Computed values

Q: What does HSE06 hybrid DFT give for NbBi₃O₇(001) (P1̄) (terminated by half a layer of Bi, with O beneath, from the bulk band edges)?
A: The EA is 3.69 eV.

Task: estimate the HSE06 hybrid DFT result for GaBa₃S₄Br(010) (Pnma) (Ba-terminated, with S beneath, from the bulk band edges).
Answer: EA 0.33 eV

Q: What does HSE06 hybrid DFT give for TiMgF₆(112̄0) (R3̄) (terminated by half a layer of F, with half a layer of F and F beneath, from the bulk band edges)?
A: The EA is 4.87 eV.

Task: estimate the r2SCAN meta-GGA result for MgAg₂GeS₄(110) (I4̄) (terminated by half a layer of AgMg, with S beneath, from the bulk band edges).
Answer: EA 4.73 eV